* BiIn3PAs3 in Amm2, no. 38: DFT-r2SCAN D(E) averaged from about 0.2 eV below to about 0.2 eV above E_F 0.171 states/eV per atom